Computed values

| Crystal | Case | Theory | Remark | Result |
|---|---|---|---|---|
| β-Si₃N₄(0001) substrate with reactive-site densities of 6.0 NH₂/nm² and 6.0 NH/nm² | reaction N-H* + Si2Cl6 → N-SiCl3* + SiHCl3 (first ligand exchange; SiCl3 = trichlorosilyl), 1.50 nm² cell | RPBE//r2SCAN+rVV10 | r2SCAN+rVV10 missed its lab check on barriers; a higher saddle may lie on the way | transition state energy with respect to the isolated reactants 2.18 eV; reverse barrier height with respect to the products in their adsorbed state 2.19 eV |
| methylated a-SiO₂ (SiOCH model) with 2.8 Si-CH₃ and 1.4 OH per nm² | reaction O-H* + Ru(dmbd)(CO)3 → O-Ru(CO)3(dmbd·H)* (Ru(dmbd)(CO)3 = tricarbonyl(2,3-dimethylbutadiene)ruthenium) at a full inhibitor layer of acetic acid (bound by AcOH + OH* → C2H3O2* + H2O; 0.7 per nm²), 1.45 nm² cell | rev-vdW-DF2//r2SCAN+rVV10 | not checked against measurements; an unconfirmed saddle; one patch of a glass that a learned potential made; the slab may have a lower form | TS energy relative to separated reactants 1.80 eV; barrier height measured from the adsorbed state 2.32 eV; change in transition-state energy on inhibition, inhibited minus uninhibited, most favourable site on each surface 1.21 eV |